Formula, Space group, Case, Functional, Remark, Result
isolated W atom on substrate-free 1H-MoSe₂ single layer with two side-by-side through-thickness Se divacancies, -, -, rev-vdW-DF2 on r²SCAN+rVV10 geometries, the same calculation in r2SCAN+rVV10 missed its lab check; a lower state that displaces an atom of the sheet isn't counted, "binding energy at the most stable site, relative to the free atom (positive = bound) 7.13 eV; energy at the most stable site relative to an adatom on the pristine sheet -5.39 eV"
Cu, Fm-3m, "Al-C pair (Al on Cu's site and interstitial C), 108-site supercell, 4.04 Å apart, sharing 1 host neighbour, C beside 6 Cu", PBEsol on rescaled r²SCAN geometries, not checked against measurements; may not be converged with the k-mesh, binding energy (positive for attraction) 0.007 eV